In₃Se₂S₂(110) slab (C2/m), 3.7 Å film
functional: r2SCAN+rVV10
electron work function: 5.33 eV

Ti₂TaNbC₃ (R3m), neutral interstitial Nb (Nbᵢ), 28-atom cell, from the pure elements
functional: mBEEF
remark: doubtful: it includes the strain energy of another functional's geometry
formation energy: 5.05 eV

CaMgBi(100) slab (I4/mmm), 6.8 Å film
functional: HSE06
remark: doubtful: this k-mesh is coarse for a metal
electron work function: 3.46 eV

Ge₈SnSe₇ (Pm), middle pair
functional: r2SCAN+rVV10
computed E_gap (HOMO-LUMO): 0.000 eV

Ba5Pt2In (Fmmm), neutral In vacancy, 32-atom cell
functional: HSE06
DOS near EF (about ±0.4 eV): 0.666 states/eV per atom

Sr₃Pt (P312), K replacing Sr (K(Sr)), 1 in 18
functional: r2SCAN+SOC
remark: doubtful: it includes the strain energy of another functional's geometry
substitution energy E_sub: 0.97 eV

Mg₂Al₂Se₅ (P3̄m1), two-dimensional crystal, 1 layer
functional: HSE12s
valence band maximum below the vacuum level: 5.49 eV

Sc₂Ru₃Sn (P3̄m1), Fe replacing Ru (Fe(Ru)) (next to 6 Sc and 2 Sn), 1 in 18
functional: PBEsol
DOS near EF (about ±0.4 eV): 0.762 states/eV per atom
electron spin polarization in an energy window around EF: -10.82 %
total spin magnetic moment of the cell: 2.231 Bohr magnetons
largest single-site spin moment (m_max): 2.052 Bohr magnetons

TaNbWCo₉ (C2), vanadium replacing Nb, 1 in 4
functional: r2SCAN
unit-cell edge length a: 5.056 Å
b lattice parameter: 15.18 Å
length of lattice vector c: 3.576 Å
doped-site bond distance d_avg, averaged over the 12 nearest neighbours: 2.491 Å
per-atom volume change ΔV/V0: -0.812 %

La₅CS₄(110) slab (I4/m), 19.3 Å film
functional: optB88-vdW
remark: doubtful: it includes the strain energy of another functional's geometry
E_surf: 0.99 J/m²

Zr₆IrSn₂ (P6̄2m), Sb replacing Sn (Sb(Sn)), 1 in 6
functional: r2SCAN+SOC
substitution energy E_sub: -0.67 eV

HfPdIn₂ (P4/mmm), neutral interstitial Hf (Hfᵢ), 32-atom cell, from the pure elements
functional: MS-PBEl
remark: doubtful: it includes the strain energy of another functional's geometry
formation energy: 3.98 eV

La5Pt2Sn (Fmmm), neutral La-on-Pt antisite (site 1 of 2), 32-atom cell, from the pure elements
functional: r2SCAN+SOC
remark: doubtful: it includes the strain energy of another functional's geometry
formation energy: 3.57 eV

Li₅NBr₂(010) slab (Immm), 9.0 Å film
functional: HSE06
valence band maximum below the vacuum level: 3.44 eV

Sr2NbO4 (I4/mmm)
functional: PBEsol
DOS near EF (about ±0.4 eV): 0.356 states/eV per atom

Ba₃SrIr₂O₉ (P3̄m1)
functional: PBEsol
computed energy band gap: 0.00 eV

MgCoF4 (Cmmm), O substituting for F (next to 1 Co and 2 Mg), under +1% of biaxial strain in the (001) plane ({001} on the underlying tetragonal axes), 12.5% O
functional: HISS
computed E_gap (HOMO-LUMO): 3.820 eV
total spin magnetic moment of the cell: 7 Bohr magnetons

Zr₄CuAs(101) slab (P4/mcc), 8.3 Å film
functional: PBEsol
E_surf: 1.82 J/m²

BaPt₂In(101̄0) slab (P6₃/mmc), 8.0 Å film
functional: HSE06
remark: doubtful
DOS near EF (about ±0.2 eV): 0.564 states/eV per atom

NiAs-type AlAs (P63/mmc), Na substituting for Al, 6.25% Na
functional: HSE06
DOS near EF (about ±0.4 eV): 0.280 states/eV per atom

AmOCl(100) slab (P4/nmm), 9.9 Å film
functional: PBEsol+SOC
magnetic moment per atom: 1.88 μB/atom

NbMoN₂ (P3̄1m)
functional: r2SCAN
density: 8.666 g/cm^3
average nearest-neighbour interatomic distance: 2.198 Å
unit-cell edge length a: 5.008 Å
length of lattice vector c: 5.740 Å
average distance d_avg from Mo to the 6 nearest atoms: 2.200 Å
average distance d_avg from Nb to the 6 nearest atoms: 2.203 Å

BaRu₂O₆(100) slab (Pbam), 12.0 Å film
functional: SCAN+rVV10
electron work function: 4.78 eV

Y₃Se₂ (R3̄c)
functional: HISS
computed energy band gap: 0.00 eV